Calculated properties

* Cr$_{2}$LaSr$_{3}$O$_{8}$ (Amm2, orthorhombic): PBE+U unit-cell edge length a 5.457 Å, b-axis lattice constant 5.480 Å, lattice parameter c 12.68 Å
* lithium thioindate (R3m, rhombohedral): optB88-vdW directionally averaged hole effective mass (harmonic mean) 0.769 mₑ
* ordered LiTa$_{0.5}$Nb$_{0.5}$O$_{3}$ (C2, monoclinic), uniaxial [001] strain of +2%: PET-MAD-S 1.6 (machine-learned potential) strain energy per atom 1.552 meV atom⁻¹, uniaxial stress (tension positive) 2.053 GPa
* lanthanum yttrium oxide (P3m1, trigonal), uniaxial [1$\bar{1}$00] strain of -0.75%: PBE (remark: doubtful: the k-points may have missed a band edge, or a crossing of bands) calculated energy band gap 4.05 eV